Computed values

MgCu4P2, (001) film, about 9 Å thick (on the ordered crystal's own axes) by HISS (remark: doubtful: this k-mesh is coarse for a metal) -> work function 5.2 eV
CaPdBi, (100) film, about 11 Å thick (on the ordered crystal's own axes), with Zn for the outermost Bi by DFT (LDA) -> work function 3.1 eV